Calculated properties

* the aqueous cleavage of the Si-N bond of Si(NH2)3-NHSi(NH2)3 (a cluster model of silicon nitride) by water, 3 further explicit waters, in pure water, associative path: ωB97M-V/SMD//B3LYP-D4 (remark: this method missed its lab check; the change with temperature is unreliable; ωB97M-V's Si-N barriers are far below those from measured etch rates) ΔG‡ at 80 °C (maximum rise in G from the reactants or any prior minimum) 82.2 kJ/mol, log10 of the per-bond transition state theory rate in s⁻¹ at 80 °C in pure H2O 0.7, ΔG‡ at 160 °C (maximum rise in G from the reactants or any prior minimum) 97.2 kJ/mol, log10 of the per-bond transition state theory rate in s⁻¹ at 160 °C in pure H2O 1.2
* gaseous MgF(NH2)⁻, doublet, anion of: amidofluoromagnesium: ωB97X-D3(BJ) net atomic charge of magnesium in the Hirshfeld scheme -0.02 e, net atomic charge of fluorine in the Hirshfeld scheme -0.50 e, Hirshfeld partial charge on the amido ligand -0.47 e, Mg Hirshfeld spin population 0.91, F Hirshfeld spin population 0.03, Hirshfeld spin population of the amido group 0.07
* BH(ads) on Co(0001), slab area 0.85 × 10⁻¹⁴ cm² per cell: rev-vdW-DF2 (remark: not checked against measurements) average formation energy per adsorbed species at 1.2 per square nanometre, relative to BH₃ and H₂ in the gas phase -1.26 eV, average formation energy per adsorbed species at 4.7 per square nanometre, relative to BH₃ and H₂ in the gas phase -1.54 eV, average formation energy per adsorbed species at 7.1 per square nanometre, relative to BH₃ and H₂ in the gas phase -1.54 eV, average formation energy per adsorbed species at 11.8 per square nanometre, relative to BH₃ and H₂ in the gas phase -1.49 eV, average formation energy per adsorbed species at 14.1 per square nanometre, relative to BH₃ and H₂ in the gas phase -1.50 eV, average formation energy per adsorbed species at 18.8 per square nanometre, relative to BH₃ and H₂ in the gas phase -1.47 eV
* electron-induced loss of a singly charged chlorine cation from gas-phase GeH₂Cl₂ leaving neutral GeH₂Cl and 2 free electrons: PBE0-D3(BJ)//ωB97X-D3(BJ) (remark: not checked against measurements) reaction threshold energy from thermochemistry at 0 K 17.01 eV
* hydrolytic Ti–N bond scission by H2O in aqueous solution (oxidised titanium nitride surface modelled as a Ti(OH)₃-NHTi(OH)₃ cluster), microsolvated by 3 additional waters, hydrolysis in pure water: ωB97M-V/C-PCM//B3LYP-D4 (remark: this method missed its lab check; includes the metal's uptake of water; the metal may hold too few waters; forms with a further bridge, which can be much lower, were left out) Gibbs free energy of association of the separated reactants into the reactant complex at 25 °C -24.6 kJ/mol, Gibbs energy of the activated complex for titanium–nitrogen bond rupture minus that of the isolated reactants at 25 °C -9.9 kJ/mol, ΔG of the product complex vs. separated reactants (25 °C) -54.4 kJ/mol
* scandium-doped R3m InGaZnO₄ with a dopant concentration of 3.1×10²¹ cm⁻³ (25% of the zinc sites), Ga and Zn on separate crystal planes, periodically arranged neutral dopants, cell fixed to the undoped r2SCAN one, spin-orbit interaction omitted: TASK on r²SCAN geometries (remark: not checked against measurements) Fermi level relative to the conduction band minimum of the undoped host at the same electron concentration with a jellium background 1.933 eV
* CF₃COOH on an a-Si₃N₄ slab with 4.3 NH₂ and 4.3 NH per nm², 0.86 intact molecules per nm²: r²SCAN+rVV10 (remark: one small patch, and a learned potential made the glass; the surface is metastable, as it has a lower form; at best metastable, as a reacted form is lower in r2SCAN+rVV10) length of the shortest O-H···N H-bond, measured from the adsorbate H atom to the acceptor 1.54 Å, largest change in O-H bond length on adsorption 0.100 Å, largest change in C-O bond length on adsorption -0.040 Å, largest change in C-F bond length on adsorption 0.012 Å
* cluster of 5 Zn atoms on W(110), no reaction with the surface: r²SCAN+rVV10 (remark: this method missed its lab check) energy of the heaped or upright form less the flat-lying form 1.08 eV
* amorphous InGaZnO₄, O atom (bonded to 2 In and 1 Ga; 3.58 Å from the defect) at an O vacancy (charge +2; the missing O was bonded to 2 In and 1 Zn; nearest metals In at 1.9 Å, In at 2.3 Å, Zn at 2.4 Å, Ga at 3.4 Å and Ga at 3.5 Å): r2SCAN meta-GGA (remark: not checked against measurements; a learned potential made the glass; includes a lasting rearrangement of the glass; without the cell's charged background, about 0.2 eV higher per unit of positive charge; with the core hole its sign may differ) initial-state O 1s core-level binding energy shift relative to the O average in the defect-free film -0.49 eV, O 1s binding energy shift in the initial-state approximation, relative to the same atom without the defect 0.15 eV
* Ru atom dissolved interstitially in amorphous Si₄O₅N₂, averaged over cells with only the lowest-energy site of each counted: r2SCAN meta-GGA (remark: not checked against measurements; a learned potential made the glass) double donor level (2+/+) above E_v 0.38 eV, donor level (+/0) above E_v 1.73 eV, acceptor ionization energy (0/-) 2.85 eV
* gas-phase electron-impact dissociative ionization VBr + e⁻ → V⁺ + Br + 2e⁻: r²SCAN-D4//ωB97X-D3(BJ) (remark: not checked against measurements; includes a large, rough spin-orbit shift) reaction threshold energy from thermochemistry at 0 K 10.72 eV
* gas-phase reaction Al(CH3)2F → Al(CH3)F + CH3: a collision-limit estimate on CCSD(T)//PBE0-D3(BJ) with Lindemann falloff (remark: not checked against measurements) common logarithm of an upper bound to k in s⁻¹ at 300 °C, N₂ bath gas at 100 Pa -13.7